CsAc2F7 in Cmmm, (100) surface, 3.9 Å film by PET-MAD-S 1.6 (machine-learned potential) => surface energy γ 0.48 J/m2